Computed values

PBEsol predicts that In-site Pb (Pb_In) (next to 1 In, 1 S and 2 Se) in a sheet of ordered In0.75Ga0.25Se0.75S0.25 (16.7% Pb doping) has a vacuum work function of 4.62 eV.
PBE predicts that tetragonal ordered HfSn0.5Si0.5O4 in I-4m2 has a formation energy from the elements of -2.69 eV per atom.